## AlCaGe2 (P-3m1, trigonal)
DFT (r2SCAN) results
L*: 74
a*: 0.00
CIE b*: -3
C* (CIELAB color): 3

## Pb7Sr2O16 (R-3, rhombohedral)
DFT (r2SCAN) results
in-plane (ab) electron effective mass: 0.16 m0
effective electron mass in the c direction: 0.17 m0

## InOsO4 (P21/c)
DFT (r2SCAN) results
E above hull: 1 meV per atom
cohesive energy E_c: 5.05 eV/atom
crystallographic density D_x: 8.64 g/cm³
formation energy with SOC: -1.407 eV/atom

## ThCeCa2N4 (P2/m, monoclinic)
r2SCAN + spin-orbit coupling results
valence-band spin splitting Δ_v: 0.00 meV
valence-band spin-splitting coefficient α: 0.00 eV Å
spin-orbit-induced spin splitting in the conduction band: 0.00 meV
conduction-band spin-splitting coefficient α: 0.00 eV Å

## RhNiCa2 (R3m, rhombohedral)
r2SCAN+rVV10 results
wavelength of the dip in reflectivity: 670 nm
minimum reflectance of the dip: 42 %

## Cu2Ni2Co (P-3m1, trigonal)
DFT (r2SCAN) results
plasma frequency: 6.95 eV
Fermi velocity v_F (rms): 5.23 ×10⁵ m/s
figure of merit ρ_0λ: 6.27 ×10⁻¹⁶ Ω m²
minimum plasma energy ħω_p: 6.07 eV
plasma frequency along the direction where it is highest: 7.36 eV
ρλ along the most favorable axis: 5.30 ×10⁻¹⁶ Ω m²

## Ga3PtRh2Sc3 (P-62m, hexagonal)
DFT (r2SCAN) results
Sc 3d partial density of states at the Fermi level per eV per Sc atom: 0.73
Rh 4d partial density of states at the Fermi level per eV per Rh atom: 0.42
Pt 5d partial density of states at the Fermi level per eV per Pt atom: 0.22
Ga 4s partial density of states at the Fermi level per eV per Ga atom: 0.039
Ga 4p partial density of states at the Fermi level per eV per Ga atom: 0.64

## LaCrO5H (P2_1/c, monoclinic)
DFT (r2SCAN) results
energy separation between the two highest valence bands: 0.00 eV

## AlCu2Sr (P6_3/mmc, hexagonal)
DFT (r2SCAN) results
B_0: 59 GPa

## Al3InIr2Ca2 (Cm, monoclinic)
DFT (r2SCAN) results
real relative permittivity (n² − k²) at 633 nm: -8.2
Im(ε) at 633 nm: 11

## RuSrSi3 (I4mm, tetragonal)
DFT (r2SCAN) results
nearest-neighbour Ru–Si distance: 2.38 Å
nearest-neighbour Sr–Si distance: 3.13 Å

## RuCrV4 (Cmmm, orthorhombic)
DFT (r2SCAN) results
ρ × λ (worst axis): 12.0 ×10⁻¹⁶ Ω m²

## MgScLa2O (P4/mmm, tetragonal)
DFT (r2SCAN) results
hyperbolic bandwidth: 0.00 eV
average imaginary part of the interband relative permittivity (800–2500 nm): 29

## Zn2LaSi2 (P4/mmm, tetragonal)
DFT (r2SCAN) results
reflectance at 450 nm: 58 %
reflectance at 550 nm: 58 %
reflectance at 633 nm: 56 %
reflectance at 650 nm: 56 %

## BaN2 (C2/c, monoclinic)
DFT (r2SCAN) results
46 component of the elastic stiffness tensor in Voigt notation: 25.2 GPa

## Y2NbFeSi2 (P-4m2)
DFT (r2SCAN) results
plasma frequency: 2.61 eV
Fermi velocity v_F (rms): 2.91 ×10⁵ m/s
figure of merit ρ_0λ: 22.4 ×10⁻¹⁶ Ω m²
degree of transport spin polarisation: -6 %

## Ta3AuN (Cmcm)
DFT (r2SCAN) results
nearest-neighbour Ta–N distance: 2.11 Å
nearest-neighbour Ta–Au distance: 2.82 Å

## Al7Cu4Y3 (C2/m, monoclinic)
DFT (r2SCAN) results
interband ε_2 at 3 eV: 15
interband ε_2 at 5 eV: 7.6

## VNpSrO6 (P312, trigonal)
r2SCAN+U results
Sr-site V_zz: -3.06 ×10²¹ V/m²
Sr-site field-gradient asymmetry parameter: 0.00
Sr quadrupolar coupling magnitude: 22.6 MHz
highest ν_NQR(Sr): 3.76 MHz
V-site V_zz: -9.75 ×10²¹ V/m²
V-site field-gradient asymmetry parameter: 0.00

## Ta5Y11O28 (Pm, monoclinic)
DFT (r2SCAN) results
E above hull: 30 meV per atom
cohesive energy E_c: 7.36 eV/atom
crystallographic density D_x: 6.80 g/cm³
formation energy with SOC: -3.621 eV/atom

## Ga2Pd2Ba (I4/mmm, tetragonal)
DFT (r2SCAN) results
average QTAIM atomic volume of Ba: 26.6 Å³
average QTAIM atomic volume of Pd: 22.3 Å³
average QTAIM atomic volume of Ga: 19.7 Å³

## Tm2H4S (R-3m, rhombohedral)
DFT (r2SCAN) results
energy separation between the two highest valence bands: 2.17 eV

## GaPt2Mg3Li2 (P-4m2, tetragonal)
DFT (r2SCAN) results
unscreened Drude plasma energy: 6.11 eV
minimum principal-axis bare plasma energy ħω_p,min: 5.38 eV
lowest plasmon energy: 6.72 eV
quasi-static Q_LSPR (−ε_1/ε_2) at 633 nm: 2.3
opaque-surface solar absorptance α_sol: 24 %
daylight transmittance of a 10 nm film: 50 %

## ZrAg3Cl2F6 (C2/m, monoclinic)
DFT (r2SCAN) results
calculated band-gap energy: 0.00 eV